G0W0@ωB97X-D3(BJ)//ωB97X-D3(BJ) gives gaseous Hf(tBu)(OMe)3 (name: (tert-butyl)trimethoxohafnium) (remark: not checked against measurements) a binding energy of occupied level 13 (counted from the highest, with levels of like energy grouped) of 17.3 eV, a binding energy of occupied level 14 (counted from the highest, with levels of like energy grouped) of 21.8 eV, a binding energy of occupied level 15 (counted from the highest, with levels of like energy grouped) of 21.9 eV, a binding energy of occupied level 16 (counted from the highest, with levels of like energy grouped) of 24.5 eV and a binding energy of occupied level 17 (counted from the highest, with levels of like energy grouped) of 30.0 eV. G0W0@ωB97X-D3(BJ)//ωB97X-D3(BJ) gives gaseous Rh(SiH3)(CO)2 (name: dicarbonyl(silyl)rhodium) (remark: not checked against measurements) a binding energy of occupied level 13 (counted from the highest, with levels of like energy grouped) of 19.6 eV and a binding energy of occupied level 14 (counted from the highest, with levels of like energy grouped) of 35.4 eV.